formula & space group & case & method & remark & calculated optical bandgap [eV] \\
\hline
orthorhombic SnGa2GeS6 & Fdd2, No. 43 & after r2SCAN+rVV10 structural relaxation & G0W0 and the Wannier-Mott model, for the lowest exciton, which may be dark or indirect & with the binding by the Wannier–Mott model & 2.42 \\